{"formula": "α-Al2O3", "sg": "R-3c", "case": "La on Al's site next to Zn on Al's site, charge -1, atom: O with 2 Al at 1.78 to 1.88 Å, 1 Zn at 2.07 Å and 1 La at 2.12 Å, 2.1 Å from the defect", "xc": "HSE06 ΔSCF on r²SCAN geometries", "remark": "such values missed their lab check", "O 1s core-level binding energy shift from the defect-free crystal [eV]": -1.48}
{"formula": "Si2H6 on Si-terminated C54 TiSi2(111) with a preadsorbed iodine density of 5.9 × 10¹⁴ atoms/cm²", "case": "1.36 nm² cell", "xc": "r²SCAN+rVV10//rev-vdW-DF2", "remark": "the same calculation in rev-vdW-DF2 missed its lab check on clean surfaces; the layer has a lower arrangement that the search missed", "adsorption energy (negative values indicate binding) [eV]": -0.33}
{"formula": "MgZnO2 (Pmc2₁) with 6.25% F substitution for O (2.6×10²¹ cm⁻³)", "case": "ordered alloy, periodic array of neutral dopants, site beside 2 Mg and 2 Zn, at the undoped r2SCAN lattice, site symmetry m, no spin-orbit coupling", "xc": "TASK on r²SCAN geometries", "remark": "not checked against measurements; another form is close in energy, and other methods may prefer it", "ΔE on doping of the lowest split VBM level [eV]": -0.493, "share of the valence-band-edge spectral weight in the lowest split level [%]": 8, "energy shift upon doping of the second-lowest component of the split valence band maximum [eV]": -0.071, "spectral weight carried by the second-lowest component of the split valence band maximum [%]": 77}
{"formula": "acid hydrolysis of the Si–O bond in the SiO2 cluster model SiF3-OSiH3 by aqueous H3O⁺", "case": "6 further explicit waters, etchant at 1 mol/L, associative path", "xc": "PBE0-D3(BJ)/SMD//B3LYP-D4", "remark": "this method missed its lab check; probably too high, as the hydronium must stay beside the bond", "ΔG of the reactant complex vs. separated reactants (25 °C) [kJ mol⁻¹]": 30.7, "Gibbs free energy of the first transition state (Si-O bond formation) relative to the separated reactants at 25 °C [kJ mol⁻¹]": 39.7, "free-energy difference at 25 °C (first intermediate, an adduct, minus separated reactants) [kJ mol⁻¹]": 26.5, "ΔG(IM2) relative to isolated reactants (adduct, T = 25 °C) [kJ mol⁻¹]": 23.5, "relative Gibbs energy of the third transition state (hydrogen transfer, 25 °C, separated reactants = 0) [kJ mol⁻¹]": 37.4, "ΔG(separated reactants → adduct IM3) at 25 °C [kJ mol⁻¹]": 38.7}
{"formula": "trigonal diniobium nitride", "sg": "No. 162", "case": "interstitial O diffusion, in the fastest direction, within the (001) plane, under 1 bar of O2, as if the solution stayed dilute and no compound formed", "xc": "r²SCAN + harmonic transition-state theory", "remark": "not checked against measurements; beyond the dilute limit, so only a formal value", "common logarithm of the permeability coefficient in atoms per metre per second at 100 °C": 30.3, "common logarithm of the permeability coefficient in atoms per metre per second at 400 °C": 24.6, "common logarithm of the permeability coefficient in atoms per metre per second at 800 °C": 22.0}
{"formula": "gas-phase dissociative electron attachment e⁻ + TaCl3(OEt) → TaCl2(OEt) + Cl⁻", "xc": "CCSD(T)//ωB97X-D3(BJ)", "remark": "not checked against measurements", "thermochemical threshold at 0 K [eV]": 0.61}
{"formula": "reaction NH* → H* + N* on Sc/Si-terminated ScSi(010) (axes c < a < b)", "xc": "RPBE//rev-vdW-DF2", "remark": "not checked against measurements", "reaction energy with each species adsorbed separately [eV]": 0.01}
{"formula": "SiH2I2* scission to SiH2I* + I* on Si-terminated IrSi (011) (axis convention b < a < c) precovered by 8.9 Cl nm⁻²", "case": "1.57 nm² cell", "xc": "RPBE//rev-vdW-DF2", "remark": "not checked against measurements; it may split as it lands", "reaction energy with each species adsorbed separately [eV]": 0.62}
{"formula": "process HCl + Sn(OH)(CH3)2(OSn(OH)2(CH3)) → SnCl(OH)(CH3)2 + Sn(OH)3(CH3) in the aqueous phase", "case": "undissociated molecules at 1 mol/L in pure water, no explicit solvent", "xc": "ωB97M-V/C-PCM//B3LYP-D4", "remark": "checked against only a few measurements", "change in Gibbs energy on reaction at 25 °C [kJ mol⁻¹]": -72.4}
{"formula": "the reaction HCHO* → CH2* + O* on Al/Cu-terminated θ-CuAl2(101)", "xc": "r²SCAN+rVV10//rev-vdW-DF2", "remark": "not checked against measurements", "reaction energy with each species adsorbed separately [eV]": -1.46}
{"formula": "removal of C2H4 from gaseous Cr(C2H4)(CO)4 to leave Cr(CO)4", "xc": "ωB97M-V//ωB97X-D3(BJ)", "remark": "not checked against measurements", "D_0 [eV]": 1.33}
{"formula": "V_Si-3H complex near the Si3N4/Si(001) interface", "case": "3.8 Å into the Si from interface 1", "xc": "HISS", "remark": "one site in one model; includes a wider rearrangement of the stack; not checked against measurements", "binding energy of 3 H atoms with respect to free atoms, positive for bound, Fermi level at the Si valence-band edge [eV]": 9.21}
{"formula": "gaseous SiHI2OCH2CH3", "xc": "ωB97X-D3(BJ)", "permanent electric dipole moment (μ) [D]": 1.58}
{"formula": "Ir(111) (clean)", "case": "band of the antisymmetric Mo-O stretch of O bonded to Ir and Mo (one mode per cell) at the reacting site after the step MoO2Cl2 → MoO2Cl* + Cl*, 1.0 nm² cell", "xc": "r²SCAN+rVV10", "remark": "such values missed their lab check in r2SCAN+rVV10; the product may have lower forms", "wave number (harmonic) [1/cm]": 783}
{"formula": "third transition state in the aqueous cleavage of the Si-Ge bond of Si(OH)2-Ge on an edge of a ten-atom cage cut from silicon and capped with H, as on a (100) face, with Si elsewhere (a cluster model of SiGe) by HF2⁻", "case": "3 further explicit waters, etchant at 1 mol/L, associative path; at this point: H transfer", "xc": "B3LYP-D4/C-PCM", "Si–Ge distance to the leaving group [Å]": 4.193, "imaginary frequency (absolute value) [1/cm]": 1475}
{"formula": "unsupported (111) nanosheet comprising 6 cationic layers of m-Hf0.5Zr0.5O2 (P21/c)", "case": "Hf and Zr in alternate planes, bare, doped with 2 La for Hf and 1 O vacancy per 49 Å² cell, dopants in the outermost cation layer", "xc": "one-shot HSE06 on r²SCAN+rVV10 orbitals and geometries", "remark": "not checked against measurements; the k-mesh can miss a band edge", "ionisation energy at the face closer to the dopants [eV]": 7.21, "IP (far surface) [eV]": 7.82, "electron affinity χ on the dopant side [eV]": 1.80, "electron affinity (E_vac − E_C), far face [eV]": 2.41, "theoretical bandgap energy (counting any surface states) [eV]": 5.41}
{"formula": "reaction in water of the OH⁻ anion with the silicon nitride model compound Si(OH)3-NHSi(NH2)3 to break the Si–N bond", "case": "3 further explicit waters, etchant at 1 mol/L, associative path", "xc": "ωB97M-V/SMD//B3LYP-D4", "remark": "this method missed its lab check", "product complex (PC) electronic energy relative to infinitely separated reactants [kJ mol⁻¹]": -112.5}
{"formula": "unsupported 6-cation-layer (001) slab cleaved from ferroelectric o-ZrO2 (Pca21)", "case": "polar axis c, 1×2 cell, with 2 × (OH⁻ added on the positive face and H⁺ added on the negative face), doped with 1 Sn for Zr per 53 Å² cell, dopants in the outermost cation layer at the polarization's negative face", "xc": "r²SCAN+rVV10", "remark": "not checked against measurements", "mean bond-vector displacement upon doping in cation plane 1, counted from the positive polarization face [Å]": 0.00, "mean bond-vector displacement upon doping in cation plane 2, counted from the positive polarization face [Å]": 0.00, "mean bond-vector displacement upon doping in cation plane 3, counted from the positive polarization face [Å]": 0.00, "mean bond-vector displacement upon doping in cation plane 4, counted from the positive polarization face [Å]": 0.01, "mean bond-vector displacement upon doping in cation plane 5, counted from the positive polarization face [Å]": 0.03, "mean bond-vector displacement upon doping in cation plane 6, counted from the positive polarization face [Å]": 0.06}
{"formula": "amorphous indium gallium zinc oxide with an atomic ratio of In:Ga:Zn = 3:2:1", "case": "Ga atom (bonded to 5 O; 3.65 Å from the defect) at an O vacancy holding one H (charge -1; as H on metal; the missing O was bonded to 2 In and 2 Ga; nearest metals Ga at 1.6 Å, In at 2.1 Å, Ga at 2.2 Å, In at 2.8 Å and Zn at 3.4 Å)", "xc": "LAK on r²SCAN geometries", "remark": "such values missed their lab check; a learned potential made the glass; it may ionize in a larger cell; metals trap two of the electrons, and in HSE06 such forms are almost never as stable as charge +1; the sign means little, as η is near 1", "C_Q(⁷¹Ga) [MHz]": -6.3}
{"formula": "zinc-blende InP", "sg": "F-43m", "case": "Cd on In's site next to Se on P's site, in its lowest form at each charge", "xc": "DD-r²SCAN", "minimum principal component of the elastic dipole tensor for q = 0 (positive = expansive) [eV]": 2.5, "intermediate eigenvalue of the elastic dipole tensor in charge state 0 (positive for lattice expansion) [eV]": 3.1, "elastic dipole tensor, max. principal value (q = 0, > 0 for expansion) [eV]": 3.1}
{"formula": "4-atom Sb cluster on the bare RuAl(110) surface", "case": "lowest form found, unreacted with the surface", "xc": "r²SCAN+rVV10", "remark": "this method missed its lab check; the program warned about an electronic state; the slab's magnetism may be an artefact", "energy gain per atom on clustering of isolated adatoms (positive if clustering is favourable) [eV]": 0.02, "adatom detachment energy (one atom, final state an isolated adatom) [eV]": 0.07, "mean adsorption energy per atom relative to free atoms (positive = exothermic) [eV]": 4.36, "reaction energy for dissociation into adsorbed fragments of 2 and 2 atoms [eV]": 0.01}
{"formula": "4H-silicon carbide", "case": "defect pair of As incorporated on the Si sublattice and vanadium incorporated on the Si sublattice, 4H polytype, charge 0, spin 1, on the hexagonal site of Si and the quasi-cubic site of Si, about Cs symmetry, nucleus: Si with 4 C at 1.85 to 1.90 Å, 3.02 Å from the atom with the most spin, mean of 2 alike", "xc": "PBEsol on HSE06 geometries", "N↑ − N↓ in the atom's Voronoi cell [electrons]": 0.013}
{"formula": "C2H6* → 2 CH3* on Rh(100)", "xc": "optB88-vdW//rev-vdW-DF2", "remark": "not checked against measurements", "reaction energy with each species adsorbed separately [eV]": 0.22}
{"formula": "TS of the protolysis Ru(CH3O)F4(g) + CH3OH(g) → Ru(CH3O)2F3(g) + HF(g)", "case": "doublet path", "xc": "ωB97X-D3(BJ)", "remark": "spin-contaminated", "forming H–F bond length [Å]": 1.08, "Mayer bond order of the developing hydrogen–fluorine bond": 0.61}
{"formula": "silicon", "case": "Zn-Li pair (Zn_Si–Li_i), charge 0, nearly C3v symmetry, atom: the defect's Li, with 1 Zn and 9 Si as neighbours", "xc": "HSE06 at r²SCAN's lattice", "highest single-atom vibrational wavenumber in a 64-site cell with one k-point and all other atoms frozen [1/cm]": 414}
{"formula": "wurtzite ZnO alloyed with Na and In at 4.17% and 4.17% of the cation sites, respectively", "case": "stress-free, one quasi-random Zn44Na2In2O48 cell, uniform polarization reversal through the layered hexagonal structure", "xc": "r²SCAN", "remark": "the same calculation in r2SCAN+rVV10 missed its lab check; real films switch at far lower fields", "theoretical intrinsic coercivity from the steepest slope of the polarization-reversal path, forward [MV/cm]": 15.4, "E_c,int from the path's maximum slope, backward direction [MV/cm]": 15.0}
{"formula": "amorphous In-Ga oxide (In:Ga = 3:1)", "case": "O atom (bonded to 2 In and 1 Ga at 1.80 to 2.34 Å), defect-free, quenched sample 5", "xc": "LAK on r²SCAN geometries", "remark": "such values missed their lab check; a learned potential made the glass; the sign means little, as η is near 1", "¹⁷O C_Q [MHz]": 3.23}
{"formula": "o-hafnia", "sg": "No. 29", "case": "Sc-Si pair (Sc_Hf–Si_Hf), charge -2, spin 1/2, about C1 symmetry, nucleus: O with 1 Si at 1.70 Å and 2 Hf at 2.09 to 2.24 Å, 1.7 Å from the atom with the most spin", "xc": "r²SCAN on HSE06 geometries", "remark": "the electron may be partly the host's own; in a test radical the isotropic part was over 25% off the all-electron value", "isotropic part of the ¹⁷O hyperfine tensor [MHz]": -38.8, "¹⁷O dipolar hyperfine coupling T (A∥ = a_iso + 2T) [MHz]": -6.31}
{"formula": "amorphous indium gallium zinc oxide with an atomic ratio of In:Ga:Zn = 1:4:1", "case": "O atom (bonded to 2 Ga and 1 Zn; 2.67 Å from the defect) at interstitial H (charge +1; as a hydroxyl; nearest metals Ga at 2.3 Å, Zn at 2.3 Å, Ga at 2.4 Å, Ga at 2.5 Å and In at 2.8 Å)", "xc": "r²SCAN", "remark": "not checked against measurements; a learned potential made the glass; without the cell's charged background, about 0.2 eV higher per unit of positive charge; with the core hole its sign may differ", "O 1s XPS binding energy shift (initial-state approximation) referenced to the mean of all O sites in the defect-free film [eV]": 0.15, "initial-state O 1s core-level shift (CLS) from the same atom's binding energy in the pristine structure [eV]": 0.21}
{"formula": "aluminum arsenide", "case": "antisite Al on the As sublattice (Al_As), net spin 1 μB at charge -1 and 0 μB at charge -2", "xc": "DD-r²SCAN", "remark": "such values missed their lab check", "vertical emission energy for recombination of a conduction band electron with the defect in charge state -1 [eV]": 0.31, "Franck-Condon photoionization energy for electron release from charge -2 [eV]": 0.86, "photon energy of vertical emission on hole capture at charge -2, if radiative [eV]": 1.48, "vertical photoionisation energy for hole release from charge state -1 [eV]": 2.03}
{"formula": "zinc-blende ZnS(110) with a monolayer of H2S (one per top-layer Zn) that is one-third dissociated to SH and H", "case": "Si atom (in Cl5Si2; bonded to 3 Cl and Si) of the adsorbed product of the step S-H* + Si2Cl6 → S-Si(SiCl3)Cl2* + HCl (SiCl3 = trichlorosilyl), coverage 0.82 per nm²", "xc": "r²SCAN+rVV10", "remark": "the surface is metastable, as it has a lower form; the product may have lower forms", "shortest Si–Cl bond length [Å]": 2.03, "d_max(Si–Cl) [Å]": 2.05, "d_Si-Si [Å]": 2.33, "z coordinate relative to the highest non-hydrogen atom of the slab without adsorbate [Å]": 3.1}
{"formula": "reaction Mo(CH2CHCH2)Cp(CO)2* → Mo(CH2CHCH)Cp(CO)2* + H* on Mo(110) precovered with 4.6 O per nm²", "case": "1.75 nm² cell", "xc": "rev-vdW-DF2", "length of the breaking C-H bond in the transition state [Å]": 1.69, "absolute value of the transition-state imaginary frequency, frozen slab [1/cm]": 876, "net atomic Bader charges summed over the adsorbate in the transition state [e]": -2.88, "ZPE correction to the forward barrier [eV]": -0.15}